Calculated properties

- In₂Al₂BiAs₃ (space group P3m1): optB86b-vdW formation energy per atom -0.19 eV atom⁻¹
- CaNiN₂ (space group Amm2): r²SCAN net magnetic moment μ 0.00 Bohr magnetons per atom
- NaAsP₂Se₆ (space group R3): r²SCAN formation energy per atom -0.35 eV atom⁻¹
- Pb₃O₂(CO₃) (space group P2₁/m): r2SCAN+rVV10 net magnetic moment μ 0.00 Bohr magnetons per atom
- KIrS₂ (space group R3̄m): r2SCAN, of the electrons alone, at long wavelengths n 2.800, birefringence 0.941
- Mg3Sn (space group I4/mmm): r2SCAN, from the optical spectrum free-carrier plasma energy 7.41 eV
- Li₂PdAs (space group Fm3̄m): r²SCAN net magnetic moment μ 0.00 Bohr magnetons per atom
- InGeS₃ (space group R3̄): HSE06 computed band gap E_g 1.97 eV